BaCuAg (Amm2) by optB88-vdW (remark: doubtful: it includes the strain energy of another functional's geometry) => ΔE_mix vs. P6/mmm BaAg₂ and P6/mmm BaCu₂ 18.99 meV atom⁻¹